DFT results

Task: estimate the DFT (r2SCAN) result for a neutral Zr vacancy defect (15-fold site) in monoclinic GaSn$_{2}$Zr$_{5}$ [#15] (32-site supercell).
Answer: average nearest-neighbor outward relaxation at the defect site -0.002 Å and maximum change in position of a host atom 0.124 Å

Q: What does PET-MAD-S 1.6+D3(BJ) (machine-learned potential) give for tetragonal AlInSrTe$_{4}$ [#125]?
A: The formation energy is -1.0 eV/atom.

Task: estimate the BEEF-vdW result for tetragonal CoMo$_{2}$Ru$_{5}$ [#123].
Answer: calculated bandgap 0.0 eV

Q: What does PET-MAD-S 1.6 (machine-learned potential) give for orthorhombic Al$_{10}$Hg$_{2}$NbTaTi$_{2}$ [#25] (dopants on nearby sites)?
A: The pair interaction energy E$_{int}$ (negative values indicate attraction) is -0.747 eV.

Task: estimate the PBE0 result for tetragonal AsSr$_{2}$ [#139] (remark: doubtful).
Answer: calculated largest energy gap near the Fermi level 0.425 eV

Q: What does SOGGA11 give for rhombohedral CaPdPt$_{2}$Sr$_{3}$ [#160]?
A: The average DOS within approximately ±0.4 eV of the Fermi level is 0.375 states/eV per atom and the energy of mixing ΔE$_{mix}$ (reference states: Ca$_{4}$Pt$_{2}$Pd and Sr$_{4}$Pt$_{2}$Pd, both in space group R-3m) is 18.49 meV per atom.

Q: What does hybrid DFT (HSE06) give for monoclinic AgAl$_{2}$Cu$_{3}$Ga$_{2}$Te$_{8}$ [#5]?
A: The D$_{calc}$ is 5.527 g cm⁻³, the average distance from each atom to its closest neighbor is 2.613 Å, the a is 8.561 Å, the unit-cell parameter b is 12.40 Å, the c-axis lattice parameter is 8.565 Å and the conventional unit-cell parameter β is 90.00 deg.

Q: What does DFT-PBEsol give for tetragonal Al$_{2}$IrRu$_{3}$Ta$_{2}$ [#99]?
A: The volume is 14 Å^3/atom.

Q: What does SevenNet-0 (machine-learned potential) give for the magnesium cadmium copper oxide MgCd2CuO4 [#65] (remark: doubtful: the cell and its end members may not have kept one structure)?
A: The energy of mixing ΔE$_{mix}$ (reference states: MgCd$_{3}$O$_{4}$ and MgCu$_{3}$O$_{4}$, both in space group Cmmm) is 43.64 meV per atom.

Task: estimate the hybrid DFT (HSE06) result for rhombohedral Al$_{4}$As$_{5}$Ga$_{3}$P$_{2}$ [#160].
Answer: calculated largest energy gap near the Fermi level 1.721 eV and calculated electronic gap between occupied and empty levels 1.721 eV

Q: What does WC give for hexagonal CSi$_{2}$Ti$_{6}$ [#189]?
A: The calculated bandgap is 0.0 eV.

Q: What does hybrid DFT (HSE06) give for orthorhombic GeTi$_{3}$ [#63]?
A: The average DOS within approximately ±0.4 eV of the Fermi level is 0.526 states/eV per atom.

Q: What does LDA (VWN) give for a neutral Zn-on-Y antisite defect in cubic CoY$_{2}$Zn [#225] (32-site supercell)?
A: The average DOS within approximately ±0.4 eV of the Fermi level is 0.806 states/eV per atom, the M$_{tot}$ per cell is 0.000 μB and the maximum spin magnetic moment on a single atom is 0.000 μB.

Q: What does DFT (r2SCAN) give for monoclinic Ag$_{4}$AlAu$_{4}$ [#8]?
A: The mean Ag–neighbor distance (12 nearest neighbors) is 2.898 Å and the mean Au–neighbor distance (12 nearest neighbors) is 2.897 Å.

Task: estimate the MACE-MPA-0 (machine-learned potential) result for Sr2CuS2O [Immm] (remark: doubtful: the cell and its end members may not have kept one structure).
Answer: energy of mixing ΔE$_{mix}$ (reference states: Sr$_{2}$CuO$_{3}$ and Sr$_{2}$CuS$_{3}$, both in space group Immm) 55.03 meV per atom

Task: estimate the DFT-PBEsol result for the tetragonal CrW$_{8}$ (1 0 0) surface [#139] (9.4 Å thin film).
Answer: work function Φ 4.4 eV

Task: estimate the r2SCAN+rVV10+SOC result for the (10-10) surface of YPt2Sn [P63/mmc] (3.9 Å film) (remark: doubtful: it includes the strain energy of another functional's geometry).
Answer: surface energy σ 2.0 J/m²

Q: What does DFT-PBEsol give for monoclinic AgBr$_{2}$I [#12]?
A: The volume is 30 Å^3/atom.

Task: estimate the SCAN+rVV10 result for the monoclinic C$_{3}$Hf$_{2}$Ta$_{2}$ (0 0 1) surface [#12] (5.3 Å thin film).
Answer: average DOS within approximately ±0.2 eV of the Fermi level 0.549 states/eV per atom

Task: estimate the hybrid DFT (HSE06) result for a (0001) film of Pt2AuSn4 (about 9 Å thick (on the ordered crystal's own axes), with Ge for the outermost Sn) (remark: doubtful).
Answer: average DOS within approximately ±0.2 eV of the Fermi level 0.475 states/eV per atom

Q: What does DFT-PBEsol give for the trigonal LaO$_{6}$SbZr (11-20) surface [#149] (10.8 Å thin film)?
A: The ionization potential (IP) is 6.8 eV.

Task: estimate the DFT-PBEsol result for a neutral Cu-on-Pd antisite defect (site 2 of 4) in tetragonal CuPd$_{9}$Zr$_{2}$ [#123] (24-atom cell, chemical potentials of the pure elements).
Answer: E$_{form}$ 0.6 eV

Task: estimate the DD-RSH-CAM result for Gd2CuS2Te2O14 [P-1].
Answer: calculated electronic gap between occupied and empty levels 6.931 eV and maximum spin magnetic moment on a single atom 6.984 μB

Task: estimate the WC result for a neutral La vacancy defect in cubic AuCu$_{4}$La [#216] (24-site supercell).
Answer: average DOS within approximately ±0.4 eV of the Fermi level 0.450 states/eV per atom

Q: What does DFT (r2SCAN) give for a neutral S-on-Se antisite defect (site 7 of 7) in rhombohedral ordered ZnS$_{0.125}$Se$_{0.875}$ [#160] (48-atom cell, chemical potentials of the pure elements)?
A: The E$_{form}$ is -0.3 eV.

Task: estimate the DFT (r2SCAN) result for a 2D form of monoclinic Br$_{2}$ClIn [#5] (1-layer).
Answer: ionization potential (IP) 7.8 eV

Task: estimate the HSEsol result for ScPbIO6 [P312].
Answer: calculated minimum direct band gap 3.238 eV

Task: estimate the DFT (r2SCAN) result for a (100)-oriented film of In$_{5}$Ti$_{2}$ (approximately 10 Å thick, with Cd on the outermost In sites).
Answer: net spin moment 0.4 Bohr magnetons per atom

Q: What does MACE-MPA-0 (machine-learned potential) give for monoclinic AlMo$_{6}$Ti$_{2}$ [#12] (remark: without LO-TO splitting)?
A: The highest Γ-point phonon frequency is 305 cm-1.

Task: estimate the hybrid DFT (HSE06) result for Cu substituting for Ge in spinel magnesium orthogermanate (25% Cu doping).
Answer: calculated largest energy gap near the Fermi level 2.908 eV, calculated electronic gap between occupied and empty levels 1.399 eV, M$_{tot}$ per cell 3 μB and maximum spin magnetic moment on a single atom 1.143 μB
As measured, Mg2GeO4 (spinel, Fd-3m) has an optical gap of 5.1 eV (film, spectroscopic ellipsometry).

Task: estimate the hybrid DFT (HSE06) result for the tetragonal BeN$_{2}$OSr$_{3}$ (1 1 0) surface [#123] (5.3 Å thin film).
Answer: electron affinity (EA) 1.5 eV

Task: estimate the DFT (r2SCAN) result for orthorhombic AuPSr [#47].
Answer: a 4.299 Å, unit-cell parameter b 4.345 Å and c-axis lattice parameter 7.483 Å